{"compound": "rhombohedral Zn3HgS2Se2", "space_group": "R3m", "method": "optB86b-vdW", "remark": "doubtful: it includes the strain energy of another functional's geometry", "heat of formation [eV atom⁻¹]": -0.59}
{"compound": "CdInPS", "space_group": "R3m", "method": "DFT (LDA)", "remark": "doubtful: it includes the strain energy of another functional's geometry", "heat of formation [eV atom⁻¹]": -0.44}
{"compound": "rock salt boron arsenide", "method": "r²SCAN+SOC", "remark": "doubtful: it includes the strain energy of another functional's geometry", "heat of formation [eV atom⁻¹]": 0.93}
{"compound": "rhombohedral AlRhH6", "space_group": "R-3m", "method": "DFT-HSE06", "remark": "doubtful: it includes the strain energy of another functional's geometry", "heat of formation [eV atom⁻¹]": 0.22}
{"compound": "tetragonal Ti5Fe", "space_group": "P4/mmm", "method": "RPA@PBEsol", "remark": "doubtful: it includes the strain energy of another functional's geometry", "heat of formation [eV atom⁻¹]": -0.06}
{"compound": "orthorhombic Ca4NSbTe", "space_group": "Cmcm", "method": "DFT (LDA)", "heat of formation [eV atom⁻¹]": -1.40}
{"compound": "rhombohedral InGa4P2As3", "space_group": "R3m", "method": "DFT-r2SCAN", "heat of formation [eV atom⁻¹]": -0.44}
{"compound": "monoclinic CdZnSSe", "space_group": "Pm", "method": "DFT-r2SCAN", "heat of formation [eV atom⁻¹]": -0.83}
{"compound": "orthorhombic MoV2TaC4", "space_group": "Pmm2", "method": "DFT-PBEsol", "heat of formation [eV atom⁻¹]": -0.40}
{"compound": "tetragonal lithium aluminum selenide", "space_group": "P-4m2", "method": "vdW-DF-C09", "heat of formation [eV atom⁻¹]": -1.10}
{"compound": "orthorhombic ordered W0.5Mo0.5N", "space_group": "Amm2", "method": "DFT-HSE06", "remark": "doubtful: it includes the strain energy of another functional's geometry", "heat of formation [eV atom⁻¹]": -0.15}
{"compound": "rhombohedral Sc2PO", "space_group": "R-3m", "method": "N12", "heat of formation [eV atom⁻¹]": -2.07}
{"compound": "hexagonal LaPt2Zn3", "space_group": "P6/mmm", "method": "DFT-r2SCAN", "heat of formation [eV atom⁻¹]": -0.77}
{"compound": "rhombohedral Ti2GaS", "space_group": "R3m", "method": "AM05", "remark": "doubtful: it includes the strain energy of another functional's geometry", "heat of formation [eV atom⁻¹]": -0.88}
{"compound": "orthorhombic NiSn3Pb", "space_group": "C222_1", "method": "PET-OMat-S (machine-learned potential)", "heat of formation [eV atom⁻¹]": -0.03}
{"compound": "Sr2RuTlO6", "space_group": "Fm-3m", "method": "DFT-r2SCAN", "remark": "not the ground state", "heat of formation [eV atom⁻¹]": -1.85}